Calculated properties

When Al3Pt2 (P-3m1) ((0001) biaxial strain, ε = -1.5%) is calculated with GGA-PBEsol, the volume is 15.6 Å³/atom.